| Formula | Space group | Method | Mean atomic volume [Å³/atom] |
|---|---|---|---|
| strontium hafnium tantalum nitride Sr3Hf2Ta2N8 | C2/m, No. 12 | r2SCAN | 14.3 |
| magnesium niobium vanadium fluoride Mg13NbV6F40 | Pmmm, No. 47 | r²SCAN+U | 11.6 |